According to GW (G0W0@PBEsol), GeSiN2O (space group P21) (+2% uniaxial strain along [010]) has a calculated smallest valence-to-conduction band gap at the same k-point of 5.689 eV.

According to PBEsol, Al2NAs (space group P3m1) has a calculated density of 3.726 g/cc, a mean distance to the closest neighbouring atom of 2.050 Å, a cell length a of 3.517 Å, a c-axis length of 5.945 Å and an Al-site bond distance averaged over the first neighbor shell of 2.032 Å.